Calculated properties

Calculations on C12H4F4Cl2O2 in P-1, #2 with optPBE-vdW yield a directionally averaged hole effective mass (harmonic mean) of 2.382 m₀.
With DFT (PBEsol), we obtain for α-Bi2O3 a directionally averaged hole effective mass (harmonic mean) of 1.247 m₀.